First-principles data

crystal	system	theory	remark	thermodynamic charge-state transition energy (+1/-1) from the valence band top of GaAs [eV]
an O vacancy with added H near the interface of Al2O3 on As-terminated GaAs(001)	1.8 Å into the amorphous Al2O3 from interface 1, the upper As-terminated (001) face of GaAs against Al2O3	HISS	one site in one model; the same calculation in HSE06 missed its lab check	0.53